{"formula": "InSe(0001) (P-6m2) on hexagonal MoTe2(0001), coincidence cell 2", "xc": "r2SCAN+rVV10", "work of separation [J/m²]": 0.246, "shortest distance across [Å]": 3.68, "interface dipole [eV]": 0.0858}
{"formula": "cubic Nb3Mo5", "sg": "Im-3m, no. 229", "xc": "r2SCAN", "energy of formation [eV/atom]": -0.1}
{"formula": "Mg2ZnS3", "sg": "Cc", "xc": "r2SCAN+rVV10", "shear modulus [GPa]": 24, "Young's modulus [GPa]": 64}
{"formula": "cubic NbRh3(100) on tetragonal CuAl2(101), coincidence cell 2", "xc": "r2SCAN+rVV10", "work of separation [J/m²]": 4.86, "shortest distance across [Å]": 2.42, "contact potential [eV]": -0.0325}
{"formula": "hexagonal Zr5Al3C(10-10) on cubic GaAs(110)", "xc": "r2SCAN+rVV10", "remark": "this method failed a lab check: work of separation", "work of separation [J/m²]": 2.05}
{"formula": "I-42m V3S(110) on Fm-3m Rh(111)", "xc": "r2SCAN+rVV10", "work of separation [J/m²]": 4.43, "shortest distance across [Å]": 2.43, "contact potential [eV]": -1.70}
{"formula": "cubic Na2O(110)/hexagonal ZnO(11-20) interface, coincidence cell 3", "xc": "r2SCAN+rVV10 with HSE06 band edges", "valence offset (film less substrate) [eV]": 0.952, "conduction offset (film less substrate) [eV]": 2.02}
{"formula": "cubic Ca3SnO(110) contacted by cubic TiIr3(110)", "xc": "r2SCAN+rVV10 with HSE06 band edges", "remark": "this method failed a lab check: a barrier's change between two metals on one substrate", "electron barrier [eV]": 0.588, "hole barrier [eV]": -0.347}